Computed values

Crystal & Case & Functional & Remark & Cr–I distance [angstrom] \\
\hline
gaseous CrI⁻ & septet, anion of: chromium monoiodide & ωB97X-D3(BJ) & a ground state's spin is unsure & 2.739 \\